* c-indium oxide, Pd replacing In (Pd_In), charge 0, spin 1/2, on the In site with 6 O at a mean 2.18 Å, about Ci symmetry, nucleus: In with 6 O at 2.13 to 2.23 Å, 3.32 Å from the atom with the most spin, mean of 2 alike: HSE06 quadrupole coupling eQVzz/h of ¹¹⁵In 124 MHz, field-gradient asymmetry η 0.78, net spin on the atom (in its Voronoi cell) 0.000 electrons